Calculated properties

parallel-stacked WSi₂N₄ bilayer on the sliding path from AbBcBbA BcCaCcB to AbBcBbA CaAbAaC stacking, out-of-plane pressure of 8 GPa, stacking labeled bottom to top, anions in uppercase
functional: optB86b-vdW
remark: not checked against measurements; this method probably binds layers somewhat too strongly
energy barrier to lateral sliding of the layers: 39.08 meV per unit cell
area-normalized sliding barrier: 5.334 meV/Å^2

In₂S₃ bilayer (α-In₂Se₃ type) with the upper layer fourfold side down on the lower layer fourfold side up, sliding from AcBbA BcCaB to AcBbA CaAbC, under -4% biaxial strain, stacking listed bottom to top, anions in uppercase
functional: rev-vdW-DF2
remark: not checked against measurements; a layer's own planes slip at some shifts, so it may keep its form only by symmetry; this method probably binds layers somewhat too strongly; a change to the β form may be easier than sliding
energy barrier to lateral sliding of the layers: 15.12 meV per unit cell
area-normalized sliding barrier: 1.251 meV/Å^2

bilayer of BiTeI (Te-Bi-I from the bottom) sliding from AbC AbC to AbC BcA stacking, stacking listed bottom to top, anions in uppercase
functional: r2SCAN+rVV10
remark: not checked against measurements
interlayer slip barrier from AbC BcA stacking: 15.87 meV per unit cell
peak interlayer shear stress out of AbC AbC stacking: 269 MPa

antiparallel bilayer SnS₂ sliding from AbC AcB to AbC BaC stacking, out-of-plane pressure of 1 GPa, stacking labeled bottom to top, anions in uppercase
functional: optB86b-vdW
remark: not checked against measurements; this method probably binds layers somewhat too strongly
energy barrier to lateral sliding of the layers: 28.92 meV per unit cell
area-normalized sliding barrier: 2.480 meV/Å^2